Calculations on a neutral Ag vacancy (site 8 of 8) in AuAg12In2Sn (P4mm) (32-atom cell, from the pure elements) with N12 (remark: doubtful: it includes the strain energy of another functional's geometry) yield a defect formation energy of 0.96 eV.
With r2SCAN, we obtain for neutral V$_\text{Sr}$ (7-fold site) in Sr$_8$In$_2$P (P$\bar{1}$) (33-atom cell, from the pure elements) a defect formation energy of 1.62 eV.
With r2SCAN, we obtain for neutral Pb$_\text{Se}$ (site 1 of 3) in ordered Pb$_2$CdSe$_{2.5}$Te$_{0.5}$ (P$\bar{3}$m1) (36-atom cell, from the pure elements) a defect formation energy of 2.68 eV.
Calculations on neutral Ag$_\text{La}$ (next to 4 Ag, 1 Al and 9 La) in La$_4$AgAl (P4/mmm) (24-atom cell, from the pure elements) with PBEsol yield a defect formation energy of -0.04 eV.
With LDA, we obtain for neutral V$_\text{N}$ (site 2 of 3) in B$_6$N$_3$P$_2$As (P3m1) (48-atom cell, from the pure elements) (remark: doubtful: it includes the strain energy of another functional's geometry) a defect formation energy of 3.25 eV.
With r²SCAN+rVV10, we obtain for neutral V$_\text{As}$ (site 6 of 6) in ordered Ga$_{0.375}$Al$_{0.625}$As (Cm) (32-atom cell, from the pure elements) (remark: doubtful: it includes the strain energy of another functional's geometry) a defect formation energy of 4.35 eV.
With PBEsol, we obtain for a neutral Si vacancy (site 3 of 3) in La2TiIr3Si4 (P-4m2) (30-atom cell, from the pure elements) a defect formation energy of 2.76 eV.
With HSE06, we obtain for neutral C$_\text{i}$ in ScPd$_2$In$_7$ (I4/mmm) (30-atom cell, from the pure elements) (remark: doubtful: it includes the strain energy of another functional's geometry) a defect formation energy of 1.94 eV.
With PBEsol, we obtain for a neutral Zr vacancy in Mg2Hf2Zr (I4/mmm) (25-atom cell, from the pure elements) a defect formation energy of 2.75 eV.
With HSE06, we obtain for neutral V$_\text{C}$ (site 1 of 3) in NbTi$_5$C$_6$ (P$\bar{3}$m1) (48-atom cell, from the pure elements) (remark: doubtful: it includes the strain energy of another functional's geometry) a defect formation energy of 1.19 eV.
Calculations on neutral V$_\text{Si}$ (next to 4 Nb, 5 Si and 1 W) in ordered NbW$_{0.5}$Mo$_{0.5}$Si$_4$ (Cmm2) (36-atom cell, from the pure elements) with PBEsol yield a defect formation energy of 3.38 eV.
With PET-OMAD-S (machine-learned potential), we obtain for a neutral In-on-Y antisite in CaYPt4In2 (P-6m2) (32-atom cell, from the pure elements) a defect formation energy of 2.21 eV.
With LAK, we obtain for neutral Pb$_\text{i}$ in ordered Pb$_3$SnSe$_{1.5}$Te$_{2.5}$ (Amm2) (32-atom cell, from the pure elements) (remark: doubtful: it includes the strain energy of another functional's geometry) a defect formation energy of 3.27 eV.
Calculations on neutral V$_\text{Nb}$ in Nb$_3$Mo$_{13}$ (Pm$\bar{3}$m) (32-atom cell, Mo-rich) with r2SCAN yield a defect formation energy of 3.73 eV.
Calculations on neutral Ga$_\text{In}$ in a sheet of ordered In$_{0.25}$Ga$_{0.75}$Se$_{0.75}$S$_{0.25}$ (32-atom cell, from the pure elements) with BLYP (remark: doubtful: it includes the strain energy of another functional's geometry) yield a defect formation energy of -0.47 eV.
Calculations on a neutral Zn-on-Al antisite (13-fold site) in FeZn2Al6 (P-62m) (27-atom cell, from the pure elements) with HSE06 (remark: doubtful: it includes the strain energy of another functional's geometry) yield a defect formation energy of 0.25 eV.